Simulation summary

SCAN gives Zr₃SiO₈ in Amm2 an electron effective mass m* of 1.32 m_e.